| Compound | Space group | Theory | Result |
|---|---|---|---|
| GdCuSi<sub>2</sub> | Cmcm | r²SCAN | nearest neighbours (Si–Si) 2.33 Å; nearest neighbours (Cu–Si) 2.37 Å; nearest neighbours (Gd–Si) 3.06 Å |
| CaFeN<sub>3</sub> | Cmcm | r²SCAN | nearest neighbours (N–N) 1.22 Å; nearest neighbours (Fe–N) 1.81 Å; nearest neighbours (Ca–N) 2.49 Å |
| CsNpVCl<sub>6</sub> | P312 | r²SCAN+U | nearest neighbours (V–Cl) 2.52 Å; nearest neighbours (Np–Cl) 2.76 Å; nearest neighbours (Cs–Cl) 3.49 Å |
| C<sub>11</sub>H<sub>11</sub>NO<sub>6</sub> | P-1 | r²SCAN+rVV10 | nearest neighbours (H–O) 0.99 Å; nearest neighbours (H–N) 1.03 Å; nearest neighbours (C–H) 1.08 Å; nearest neighbours (C–O) 1.22 Å; nearest neighbours (C–C) 1.38 Å |